Compound; Symmetry; Functional; Cell volume per atom [Å3/atom]
rhombohedral ZnK₄Cl₆; R-3c, No. 167; r²SCAN+rVV10; 26.7
Cs2In2Bi2O; C2/m; r²SCAN+rVV10; 34.2
tetragonal ZnRh₃La₂P₄; P-4m2, No. 115; r²SCAN; 17.3
tetragonal Ga₅ZnY₂; I4mm, No. 107; r²SCAN; 19.0